Calculated properties

Compound; Space group; Theory; Result
PbCu2O3; #67; DFT (r2SCAN); "degree of spin polarisation of a current flowing in the best direction 0.0 %; maximum altermagnetic spin splitting 0.00 eV; average altermagnetic spin splitting 0.000 eV; energy of the lowest non-altermagnetic order relative to the lowest altermagnetic order -8.4 meV per magnetic atom"
K6CuSi2O8; #2; DFT (r2SCAN); "degree of spin polarisation of a current flowing in the best direction 0.0 %; maximum altermagnetic spin splitting 0.00 eV; average altermagnetic spin splitting 0.000 eV"